Relaxed structures from a DFT study of SiF4 adsorbed on α-cristobalite SiO2(101) with 4.9 F per nm²

They can include metastable forms and reference structures, such as a clean host or a free molecule. Learned potentials proposed many of the starting structures, and made any amorphous part.

A slab (F12H8O56Si33), relaxed in r2SCAN+rVV10 with the first 40 atoms held:
109
Lattice="12.8567 0 0 -2.0524 12.6918 0 0 0 25" pbc="T T F"
H 7.08 2.814 5
H 3.353 5.987 5
H -0.375 9.16 5
H 8.755 12.333 5
H 1.73 0.184 5.474
H 10.859 3.357 5.474
H 7.132 6.53 5.474
H 3.405 9.703 5.474
O 5.86 1.102 6.332
O 2.133 4.275 6.332
O 11.262 7.448 6.332
O 7.535 10.621 6.332
Si 6.589 2.542 6.355
Si 2.862 5.715 6.355
Si -0.866 8.888 6.355
Si 8.264 12.061 6.355
Si 2.254 0.294 6.843
O 9.267 0.518 6.773
Si 11.383 3.467 6.843
O 5.539 3.691 6.773
Si 7.656 6.64 6.843
O 1.812 6.864 6.773
Si 3.929 9.813 6.843
O 10.941 10.037 6.773
O 0 2.816 6.898
O 9.129 5.989 6.898
O 5.402 9.162 6.898
O 1.675 12.335 6.898
Si 5.232 0.017 7.345
O 2.383 1.84 7.29
Si 1.505 3.19 7.345
O 11.512 5.013 7.29
Si 10.634 6.363 7.345
O 7.785 8.186 7.29
Si 6.907 9.536 7.345
O 4.058 11.358 7.29
O 7.806 2.577 7.414
O 4.078 5.75 7.414
O 0.351 8.923 7.414
O 9.48 12.096 7.414
Si 9.104 1.718 7.845
Si 5.376 4.891 7.844
Si 1.649 8.064 7.846
Si 10.778 11.238 7.845
O 10.407 2.674 7.866
O 6.68 5.846 7.865
O 2.953 9.019 7.865
O -0.775 12.193 7.865
O 5.264 0.648 8.832
O 1.538 3.821 8.833
O 10.665 6.991 8.834
O 6.934 10.169 8.833
O 8.902 1.121 9.329
O 5.174 4.292 9.326
O 1.45 7.471 9.332
O 10.579 10.643 9.331
Si 4.715 0.372 10.323
O 0.246 2.11 10.317
Si 0.986 3.546 10.323
O 9.384 5.282 10.334
Si 10.119 6.72 10.327
O 5.641 8.46 10.318
Si 6.383 9.895 10.324
O 1.923 11.628 10.321
O 3.666 1.526 10.734
O -0.057 4.704 10.736
O 9.072 7.876 10.736
O 5.336 11.047 10.744
Si 9.52 1.269 10.816
Si 5.792 4.454 10.812
Si 2.064 7.624 10.821
Si -1.664 10.797 10.82
O 10.992 0.613 10.875
O 7.264 3.798 10.873
O 3.533 6.963 10.888
O -0.193 10.136 10.886
O 9.664 2.823 11.232
O 5.938 6.009 11.215
O 2.208 9.177 11.237
O -1.516 12.351 11.234
Si 12.497 0.991 11.303
Si 8.771 4.155 11.305
Si 5.042 7.338 11.306
Si 1.314 10.511 11.308
O 5.931 0.418 11.381
O 2.201 3.582 11.385
O 11.336 6.765 11.384
O 7.602 9.931 11.381
O 8.547 0.489 11.831
Si 3.508 2.735 11.791
O 4.81 3.678 11.825
Si -0.22 5.91 11.798
O 1.083 6.85 11.836
Si 8.906 9.084 11.796
O 10.208 10.027 11.833
Si 5.18 12.259 11.802
F 12.525 1.556 12.769
F 8.808 4.705 12.783
F 5.082 7.895 12.774
F 1.347 11.077 12.774
F 3.32 2.158 13.236
F -0.432 5.322 13.234
F 8.698 8.497 13.233
F 4.965 11.682 13.242
F 7.079 2.513 13.615
F 6.264 4.887 14.084
Si 6.687 3.533 14.737
F 5.488 2.957 15.547
F 7.906 3.755 15.68

A slab (F12H8O56Si33), relaxed in r2SCAN+rVV10 with the first 40 atoms held:
109
Lattice="12.8567 0 0 -2.0524 12.6918 0 0 0 25" pbc="T T F"
H 7.08 2.814 5
H 3.353 5.987 5
H -0.375 9.16 5
H 8.755 12.333 5
H 1.73 0.184 5.474
H 10.859 3.357 5.474
H 7.132 6.53 5.474
H 3.405 9.703 5.474
O 5.86 1.102 6.332
O 2.133 4.275 6.332
O 11.262 7.448 6.332
O 7.535 10.621 6.332
Si 6.589 2.542 6.355
Si 2.862 5.715 6.355
Si -0.866 8.888 6.355
Si 8.264 12.061 6.355
Si 2.254 0.294 6.843
O 9.267 0.518 6.773
Si 11.383 3.467 6.843
O 5.539 3.691 6.773
Si 7.656 6.64 6.843
O 1.812 6.864 6.773
Si 3.929 9.813 6.843
O 10.941 10.037 6.773
O 0 2.816 6.898
O 9.129 5.989 6.898
O 5.402 9.162 6.898
O 1.675 12.335 6.898
Si 5.232 0.017 7.345
O 2.383 1.84 7.29
Si 1.505 3.19 7.345
O 11.512 5.013 7.29
Si 10.634 6.363 7.345
O 7.785 8.186 7.29
Si 6.907 9.536 7.345
O 4.058 11.358 7.29
O 7.806 2.577 7.414
O 4.078 5.75 7.414
O 0.351 8.923 7.414
O 9.48 12.096 7.414
Si 9.104 1.718 7.845
Si 5.376 4.891 7.844
Si 1.649 8.064 7.845
Si 10.778 11.237 7.845
O 10.408 2.673 7.866
O 6.679 5.847 7.866
O 2.953 9.018 7.865
O -0.774 12.192 7.865
O 5.26 0.649 8.833
O 1.535 3.823 8.831
O 10.668 6.996 8.832
O 6.939 10.164 8.834
O 8.906 1.125 9.331
O 5.18 4.283 9.324
O 1.442 7.474 9.331
O 10.579 10.644 9.331
Si 4.714 0.373 10.325
O 0.249 2.112 10.322
Si 0.989 3.549 10.323
O 9.379 5.288 10.319
Si 10.12 6.723 10.324
O 5.648 8.467 10.34
Si 6.393 9.899 10.328
O 1.928 11.625 10.32
O 3.662 1.52 10.747
O -0.056 4.704 10.739
O 9.076 7.88 10.735
O 5.352 11.061 10.735
Si 9.523 1.282 10.819
Si 5.801 4.442 10.809
Si 2.062 7.624 10.817
Si -1.661 10.798 10.819
O 10.992 0.618 10.884
O 7.273 3.789 10.88
O 3.534 6.967 10.861
O -0.19 10.138 10.882
O 9.675 2.836 11.229
O 5.935 6.001 11.204
O 2.211 9.176 11.238
O -1.515 12.352 11.233
Si 12.499 0.993 11.307
Si 8.778 4.168 11.307
Si 5.038 7.328 11.297
Si 1.317 10.51 11.308
O 5.932 0.42 11.382
O 2.211 3.592 11.374
O 11.336 6.761 11.384
O 7.612 9.941 11.384
O 8.538 0.518 11.837
Si 3.509 2.74 11.795
O 4.827 3.66 11.825
Si -0.218 5.911 11.799
O 1.084 6.853 11.835
Si 8.913 9.086 11.798
O 10.217 10.026 11.837
Si 5.185 12.266 11.797
F 12.532 1.555 12.775
F 8.815 4.729 12.773
F 5.069 7.855 12.783
F 1.348 11.076 12.774
F 3.303 2.182 13.244
F -0.427 5.327 13.237
F 8.7 8.499 13.234
F 4.975 11.676 13.233
F 3.536 5.55 13.665
F 6.033 5.328 14.134
Si 4.622 5.445 14.791
F 4.343 4.172 15.643
F 4.556 6.712 15.692

A slab (F12H8O56Si33), relaxed in r2SCAN+rVV10 with the first 40 atoms held:
109
Lattice="12.8567 0 0 -2.0524 12.6918 0 0 0 25" pbc="T T F"
H 7.08 2.814 5
H 3.353 5.987 5
H -0.375 9.16 5
H 8.755 12.333 5
H 1.73 0.184 5.474
H 10.859 3.357 5.474
H 7.132 6.53 5.474
H 3.405 9.703 5.474
O 5.86 1.102 6.332
O 2.133 4.275 6.332
O 11.262 7.448 6.332
O 7.535 10.621 6.332
Si 6.589 2.542 6.355
Si 2.862 5.715 6.355
Si -0.866 8.888 6.355
Si 8.264 12.061 6.355
Si 2.254 0.294 6.843
O 9.267 0.518 6.773
Si 11.383 3.467 6.843
O 5.539 3.691 6.773
Si 7.656 6.64 6.843
O 1.812 6.864 6.773
Si 3.929 9.813 6.843
O 10.941 10.037 6.773
O 0 2.816 6.898
O 9.129 5.989 6.898
O 5.402 9.162 6.898
O 1.675 12.335 6.898
Si 5.232 0.017 7.345
O 2.383 1.84 7.29
Si 1.505 3.19 7.345
O 11.512 5.013 7.29
Si 10.634 6.363 7.345
O 7.785 8.186 7.29
Si 6.907 9.536 7.345
O 4.058 11.358 7.29
O 7.806 2.577 7.414
O 4.078 5.75 7.414
O 0.351 8.923 7.414
O 9.48 12.096 7.414
Si 9.104 1.718 7.845
Si 5.377 4.892 7.844
Si 1.649 8.064 7.845
Si 10.778 11.237 7.845
O 10.408 2.673 7.866
O 6.68 5.847 7.865
O 2.953 9.019 7.865
O -0.775 12.192 7.865
O 5.258 0.65 8.831
O 1.541 3.816 8.836
O 10.665 6.99 8.834
O 6.934 10.169 8.833
O 8.904 1.123 9.33
O 5.178 4.297 9.329
O 1.45 7.467 9.329
O 10.572 10.642 9.329
Si 4.705 0.365 10.319
O 0.24 2.103 10.311
Si 0.983 3.537 10.324
O 9.373 5.277 10.323
Si 10.115 6.712 10.325
O 5.646 8.452 10.312
Si 6.388 9.887 10.325
O 1.906 11.624 10.306
O 3.667 1.524 10.743
O -0.058 4.697 10.735
O 9.071 7.869 10.737
Si 9.518 1.275 10.819
Si 5.792 4.452 10.817
Si 2.063 7.62 10.818
Si -1.668 10.791 10.817
O 5.343 11.036 10.756
O 10.987 0.612 10.886
O 7.259 3.786 10.885
O 3.534 6.961 10.885
O -0.2 10.125 10.875
O 9.662 2.828 11.237
O 5.939 6.006 11.232
O 2.205 9.175 11.23
O -1.519 12.345 11.232
Si 12.495 0.986 11.303
Si 8.765 4.16 11.311
Si 5.042 7.337 11.304
Si 1.306 10.506 11.298
O 5.921 0.394 11.374
O 2.191 3.567 11.395
O 11.331 6.752 11.384
O 7.605 9.923 11.383
O 8.535 0.501 11.83
Si 3.509 2.736 11.796
O 4.798 3.691 11.827
Si -0.221 5.903 11.796
O 1.081 6.846 11.832
Si 8.908 9.075 11.798
O 10.209 10.02 11.834
Si 5.179 12.257 11.8
F 12.536 1.554 12.768
F 8.799 4.725 12.777
F 5.078 7.905 12.769
F 1.335 11.073 12.762
F 3.33 2.157 13.245
F -0.427 5.316 13.233
F 8.701 8.489 13.236
F 4.97 11.695 13.251
F 6.349 1.827 13.858
F 4.705 0.079 14.742
Si 5.685 1.22 15.142
F 4.918 2.348 15.894
F 6.807 0.653 16.064
